{"formula": "gaseous Ti(NEtMe)3⁺", "case": "rearranged, cation of: tris(ethylmethylamido)titanium", "xc": "ωB97M-V//ωB97X-D3(BJ)", "ground-state 2S + 1 value": 1}